* Ba2CuScO4 (barium copper scandium oxide) in P4/mmm: PBEsol, with HSE06's band energies percentage of n-type resistivity due to acoustic-phonon scattering, rounded to the nearest 5% 5 %, electron transport lifetime τ_tr 9 fs, electron mobility along the highest-mobility axis (full matrix elements) 10 cm²/Vs, magnitude of the Seebeck coefficient at an electron concentration of 10¹⁸ cm⁻³ in that model 560 μV/K, electron density-of-states effective mass (HSE06) 2.38 m0, ab-plane electron mobility μ_e for tetragonal, trigonal or hexagonal symmetry 10 cm²/Vs
* AgCuAl2Te4 (silver copper aluminum telluride) in I-4: PBEsol, with HSE06's band energies percentage of n-type resistivity due to acoustic-phonon scattering, rounded to the nearest 5% 5 %, electron transport lifetime τ_tr 140 fs, electron mobility along the highest-mobility axis (full matrix elements) 1600 cm²/Vs, magnitude of the Seebeck coefficient at an electron concentration of 10¹⁸ cm⁻³ in that model 220 μV/K, electron density-of-states effective mass (HSE06) 0.15 m0, ab-plane electron mobility μ_e for tetragonal, trigonal or hexagonal symmetry 1600 cm²/Vs
* spinel CdIn2O4: PBEsol, with HSE06's band energies percentage of n-type resistivity due to acoustic-phonon scattering, rounded to the nearest 5% 0.00 %, electron transport lifetime τ_tr 51 fs, electron mobility along the highest-mobility axis (full matrix elements) 380 cm²/Vs, magnitude of the Seebeck coefficient at an electron concentration of 10¹⁸ cm⁻³ in that model 260 μV/K, electron density-of-states effective mass (HSE06) 0.23 m0, weighted electron mobility μ(m*_DOS/m_e)^(3/2) 41 cm²/Vs
* CoSbS in P213: PBEsol, with HSE06's band energies percentage of n-type resistivity due to acoustic-phonon scattering, rounded to the nearest 5% 5 %, electron transport lifetime τ_tr 41 fs, electron mobility along the highest-mobility axis (full matrix elements) 47 cm²/Vs, magnitude of the Seebeck coefficient at an electron concentration of 10¹⁸ cm⁻³ in that model 590 μV/K, electron density-of-states effective mass (HSE06) 2.95 m0, percentage of hole resistivity due to acoustic phonon scattering (rounded to the nearest 5%) 5 %
* GaAlS3 (gallium aluminum sulfide) in Cc: PBEsol, with HSE06's band energies percentage of n-type resistivity due to acoustic-phonon scattering, rounded to the nearest 5% 10 %, electron transport lifetime τ_tr 22 fs, electron mobility along the highest-mobility axis (full matrix elements) 120 cm²/Vs, magnitude of the Seebeck coefficient at an electron concentration of 10¹⁸ cm⁻³ in that model 330 μV/K, electron density-of-states effective mass (HSE06) 0.36 m0, weighted electron mobility μ(m*_DOS/m_e)^(3/2) 22 cm²/Vs
* AgCuGa2O4 (silver copper gallium oxide) in P-6m2: PBEsol, with HSE06's band energies percentage of n-type resistivity due to acoustic-phonon scattering, rounded to the nearest 5% 10 %, electron transport lifetime τ_tr 56 fs, electron mobility along the highest-mobility axis (full matrix elements) 260 cm²/Vs, magnitude of the Seebeck coefficient at an electron concentration of 10¹⁸ cm⁻³ in that model 340 μV/K, electron density-of-states effective mass (HSE06) 0.47 m0, ab-plane electron mobility μ_e for tetragonal, trigonal or hexagonal symmetry 180 cm²/Vs
* Sr2SnSe2S2 in Ama2: PBEsol, with HSE06's band energies percentage of n-type resistivity due to acoustic-phonon scattering, rounded to the nearest 5% 5 %, electron transport lifetime τ_tr 14 fs, electron mobility along the highest-mobility axis (full matrix elements) 72 cm²/Vs, magnitude of the Seebeck coefficient at an electron concentration of 10¹⁸ cm⁻³ in that model 350 μV/K, electron density-of-states effective mass (HSE06) 0.39 m0, percentage of hole resistivity due to acoustic phonon scattering (rounded to the nearest 5%) 5 %
* CdBeSe2 in Pna21: PBEsol, with HSE06's band energies percentage of n-type resistivity due to acoustic-phonon scattering, rounded to the nearest 5% 0.00 %, electron transport lifetime τ_tr 47 fs, electron mobility along the highest-mobility axis (full matrix elements) 430 cm²/Vs, magnitude of the Seebeck coefficient at an electron concentration of 10¹⁸ cm⁻³ in that model 260 μV/K, electron density-of-states effective mass (HSE06) 0.19 m0, weighted electron mobility μ(m*_DOS/m_e)^(3/2) 34 cm²/Vs
* Na3AlAs2 (sodium aluminum arsenide) in Ibam: PBEsol, with HSE06's band energies percentage of n-type resistivity due to acoustic-phonon scattering, rounded to the nearest 5% 0.00 %, electron transport lifetime τ_tr 31 fs, electron mobility along the highest-mobility axis (full matrix elements) 330 cm²/Vs, magnitude of the Seebeck coefficient at an electron concentration of 10¹⁸ cm⁻³ in that model 260 μV/K, electron density-of-states effective mass (HSE06) 0.17 m0, weighted electron mobility μ(m*_DOS/m_e)^(3/2) 22 cm²/Vs
* Ag2SiSe3 in Cc: PBEsol, with HSE06's band energies percentage of n-type resistivity due to acoustic-phonon scattering, rounded to the nearest 5% 5 %, electron transport lifetime τ_tr 45 fs, electron mobility along the highest-mobility axis (full matrix elements) 390 cm²/Vs, magnitude of the Seebeck coefficient at an electron concentration of 10¹⁸ cm⁻³ in that model 290 μV/K, electron density-of-states effective mass (HSE06) 0.23 m0, weighted electron mobility μ(m*_DOS/m_e)^(3/2) 37 cm²/Vs
* Zn2TeS in I-42d: PBEsol, with HSE06's band energies percentage of n-type resistivity due to acoustic-phonon scattering, rounded to the nearest 5% 0.00 %, electron transport lifetime τ_tr 71 fs, electron mobility along the highest-mobility axis (full matrix elements) 770 cm²/Vs, magnitude of the Seebeck coefficient at an electron concentration of 10¹⁸ cm⁻³ in that model 220 μV/K, electron density-of-states effective mass (HSE06) 0.15 m0, ab-plane electron mobility μ_e for tetragonal, trigonal or hexagonal symmetry 760 cm²/Vs
* Ba2OTe in P4/nmm: PBEsol, with HSE06's band energies percentage of n-type resistivity due to acoustic-phonon scattering, rounded to the nearest 5% 0.00 %, electron transport lifetime τ_tr 10 fs, electron mobility along the highest-mobility axis (full matrix elements) 54 cm²/Vs, magnitude of the Seebeck coefficient at an electron concentration of 10¹⁸ cm⁻³ in that model 360 μV/K, electron density-of-states effective mass (HSE06) 0.43 m0, hole momentum relaxation time 7 fs
* Cu2GaBSe4 in I-4: PBEsol, with HSE06's band energies percentage of n-type resistivity due to acoustic-phonon scattering, rounded to the nearest 5% 5 %, electron transport lifetime τ_tr 140 fs, electron mobility along the highest-mobility axis (full matrix elements) 1500 cm²/Vs, magnitude of the Seebeck coefficient at an electron concentration of 10¹⁸ cm⁻³ in that model 230 μV/K, electron density-of-states effective mass (HSE06) 0.16 m0, ab-plane electron mobility μ_e for tetragonal, trigonal or hexagonal symmetry 1500 cm²/Vs
* rock-salt CaO in Fm-3m: PBEsol, with HSE06's band energies percentage of n-type resistivity due to acoustic-phonon scattering, rounded to the nearest 5% 0.00 %, electron transport lifetime τ_tr 29 fs, electron mobility along the highest-mobility axis (full matrix elements) 92 cm²/Vs, magnitude of the Seebeck coefficient at an electron concentration of 10¹⁸ cm⁻³ in that model 480 μV/K, electron density-of-states effective mass (HSE06) 1.27 m0, weighted electron mobility μ(m*_DOS/m_e)^(3/2) 130 cm²/Vs
* Bi2OSe2 in P4/nmm: PBEsol, with HSE06's band energies percentage of n-type resistivity due to acoustic-phonon scattering, rounded to the nearest 5% 0.00 %, electron transport lifetime τ_tr 25 fs, electron mobility along the highest-mobility axis (full matrix elements) 530 cm²/Vs, magnitude of the Seebeck coefficient at an electron concentration of 10¹⁸ cm⁻³ in that model 410 μV/K, electron density-of-states effective mass (HSE06) 0.82 m0, μ_e ⊥ c 530 cm²/Vs
* MgBeTe2 (magnesium beryllium telluride) in I-42d: PBEsol, with HSE06's band energies percentage of n-type resistivity due to acoustic-phonon scattering, rounded to the nearest 5% 5 %, electron transport lifetime τ_tr 54 fs, electron mobility along the highest-mobility axis (full matrix elements) 280 cm²/Vs, magnitude of the Seebeck coefficient at an electron concentration of 10¹⁸ cm⁻³ in that model 320 μV/K, electron density-of-states effective mass (HSE06) 0.38 m0, ab-plane electron mobility μ_e for tetragonal, trigonal or hexagonal symmetry 280 cm²/Vs
* NaTbSe2 in R-3m: PBEsol, with HSE06's band energies percentage of n-type resistivity due to acoustic-phonon scattering, rounded to the nearest 5% 0.00 %, electron transport lifetime τ_tr 11 fs, electron mobility along the highest-mobility axis (full matrix elements) 46 cm²/Vs, magnitude of the Seebeck coefficient at an electron concentration of 10¹⁸ cm⁻³ in that model 490 μV/K, electron density-of-states effective mass (HSE06) 1.24 m0, ab-plane electron mobility μ_e for tetragonal, trigonal or hexagonal symmetry 46 cm²/Vs
* CdBeS2 (cadmium beryllium sulfide) in I-42d, carriers: electrons: PBEsol, with HSE06's band energies percentage of n-type resistivity due to acoustic-phonon scattering, rounded to the nearest 5% 0.00 %, electron density-of-states effective mass (HSE06) 0.28 m0
* K2CuP (potassium copper phosphide) in Cmcm: PBEsol, with HSE06's band energies percentage of n-type resistivity due to acoustic-phonon scattering, rounded to the nearest 5% 0.00 %, electron transport lifetime τ_tr 14 fs, electron mobility along the highest-mobility axis (full matrix elements) 96 cm²/Vs, magnitude of the Seebeck coefficient at an electron concentration of 10¹⁸ cm⁻³ in that model 390 μV/K, electron density-of-states effective mass (HSE06) 0.49 m0, weighted electron mobility μ(m*_DOS/m_e)^(3/2) 20 cm²/Vs
* Ag2GeS3 in Cmc21: PBEsol, with HSE06's band energies percentage of n-type resistivity due to acoustic-phonon scattering, rounded to the nearest 5% 0.00 %, electron transport lifetime τ_tr 52 fs, electron mobility along the highest-mobility axis (full matrix elements) 510 cm²/Vs, magnitude of the Seebeck coefficient at an electron concentration of 10¹⁸ cm⁻³ in that model 270 μV/K, electron density-of-states effective mass (HSE06) 0.21 m0, hole momentum relaxation time 16 fs
* CuZn2InSe4 in I-42m: PBEsol, with HSE06's band energies percentage of n-type resistivity due to acoustic-phonon scattering, rounded to the nearest 5% 0.00 %, electron transport lifetime τ_tr 130 fs, electron mobility along the highest-mobility axis (full matrix elements) 2100 cm²/Vs, magnitude of the Seebeck coefficient at an electron concentration of 10¹⁸ cm⁻³ in that model 200 μV/K, electron density-of-states effective mass (HSE06) 0.12 m0, ab-plane electron mobility μ_e for tetragonal, trigonal or hexagonal symmetry 2100 cm²/Vs
* ZnSiAsP in I212121: PBEsol, with HSE06's band energies percentage of n-type resistivity due to acoustic-phonon scattering, rounded to the nearest 5% 15 %, electron transport lifetime τ_tr 82 fs, electron mobility along the highest-mobility axis (full matrix elements) 520 cm²/Vs, magnitude of the Seebeck coefficient at an electron concentration of 10¹⁸ cm⁻³ in that model 390 μV/K, electron density-of-states effective mass (HSE06) 0.69 m0, weighted electron mobility μ(m*_DOS/m_e)^(3/2) 200 cm²/Vs
* AgMg2InTe4 (silver magnesium indium telluride) in I-42m: PBEsol, with HSE06's band energies percentage of n-type resistivity due to acoustic-phonon scattering, rounded to the nearest 5% 0.00 %, electron transport lifetime τ_tr 70 fs, electron mobility along the highest-mobility axis (full matrix elements) 780 cm²/Vs, magnitude of the Seebeck coefficient at an electron concentration of 10¹⁸ cm⁻³ in that model 240 μV/K, electron density-of-states effective mass (HSE06) 0.16 m0, ab-plane electron mobility μ_e for tetragonal, trigonal or hexagonal symmetry 780 cm²/Vs
* wurtzite BeO in P63mc, carriers: electrons: PBEsol, with HSE06's band energies percentage of n-type resistivity due to acoustic-phonon scattering, rounded to the nearest 5% 50 %, electron density-of-states effective mass (HSE06) 0.59 m0
* Zn3BeO4 in I-42m: PBEsol, with HSE06's band energies percentage of n-type resistivity due to acoustic-phonon scattering, rounded to the nearest 5% 15 %, electron transport lifetime τ_tr 44 fs, electron mobility along the highest-mobility axis (full matrix elements) 240 cm²/Vs, magnitude of the Seebeck coefficient at an electron concentration of 10¹⁸ cm⁻³ in that model 300 μV/K, electron density-of-states effective mass (HSE06) 0.31 m0, ab-plane electron mobility μ_e for tetragonal, trigonal or hexagonal symmetry 240 cm²/Vs
* ZnAl2GeN4 in I-42m: PBEsol, with HSE06's band energies percentage of n-type resistivity due to acoustic-phonon scattering, rounded to the nearest 5% 15 %, electron transport lifetime τ_tr 160 fs, electron mobility along the highest-mobility axis (full matrix elements) 980 cm²/Vs, magnitude of the Seebeck coefficient at an electron concentration of 10¹⁸ cm⁻³ in that model 290 μV/K, electron density-of-states effective mass (HSE06) 0.29 m0, percentage of hole resistivity due to acoustic phonon scattering (rounded to the nearest 5%) 30 %
* zinc-blende MgSe in F-43m: PBEsol, with HSE06's band energies percentage of n-type resistivity due to acoustic-phonon scattering, rounded to the nearest 5% 10 %, electron transport lifetime τ_tr 40 fs, electron mobility along the highest-mobility axis (full matrix elements) 320 cm²/Vs, magnitude of the Seebeck coefficient at an electron concentration of 10¹⁸ cm⁻³ in that model 250 μV/K, electron density-of-states effective mass (HSE06) 0.21 m0, percentage of hole resistivity due to acoustic phonon scattering (rounded to the nearest 5%) 20 %
* chalcopyrite LiInTe2 in I-42d, carriers: electrons: PBEsol, with HSE06's band energies percentage of n-type resistivity due to acoustic-phonon scattering, rounded to the nearest 5% 0.00 %, electron density-of-states effective mass (HSE06) 0.24 m0
* LN-type ZnSnO3: PBEsol, with HSE06's band energies percentage of n-type resistivity due to acoustic-phonon scattering, rounded to the nearest 5% 5 %, electron transport lifetime τ_tr 34 fs, electron mobility along the highest-mobility axis (full matrix elements) 260 cm²/Vs, magnitude of the Seebeck coefficient at an electron concentration of 10¹⁸ cm⁻³ in that model 260 μV/K, electron density-of-states effective mass (HSE06) 0.24 m0, ab-plane electron mobility μ_e for tetragonal, trigonal or hexagonal symmetry 260 cm²/Vs
* Li2Tl2GeTe4 in Fmm2: PBEsol, with HSE06's band energies percentage of n-type resistivity due to acoustic-phonon scattering, rounded to the nearest 5% 5 %, electron transport lifetime τ_tr 10 fs, electron mobility along the highest-mobility axis (full matrix elements) 42 cm²/Vs, magnitude of the Seebeck coefficient at an electron concentration of 10¹⁸ cm⁻³ in that model 430 μV/K, electron density-of-states effective mass (HSE06) 0.74 m0, weighted electron mobility μ(m*_DOS/m_e)^(3/2) 21 cm²/Vs
* Cs2HgGeTe4 in I-42m: PBEsol, with HSE06's band energies percentage of n-type resistivity due to acoustic-phonon scattering, rounded to the nearest 5% 20 %, electron transport lifetime τ_tr 18 fs, electron mobility along the highest-mobility axis (full matrix elements) 92 cm²/Vs, magnitude of the Seebeck coefficient at an electron concentration of 10¹⁸ cm⁻³ in that model 370 μV/K, electron density-of-states effective mass (HSE06) 0.37 m0, ab-plane electron mobility μ_e for tetragonal, trigonal or hexagonal symmetry 80 cm²/Vs
* Cd2SeS in I-42d, carriers: both: PBEsol, with HSE06's band energies percentage of n-type resistivity due to acoustic-phonon scattering, rounded to the nearest 5% 0.00 %, electron density-of-states effective mass (HSE06) 0.14 m0, hole mobility μ_h along the most favorable axis, calculated with full matrix elements 45 cm²/Vs, in-plane hole mobility (ab plane of a tetragonal, trigonal or hexagonal crystal) 42 cm²/Vs, hole mobility μ_h along the tetragonal, trigonal or hexagonal c axis 45 cm²/Vs, product of the hole mobility and the 3/2 power of the relative DOS effective mass 40 cm²/Vs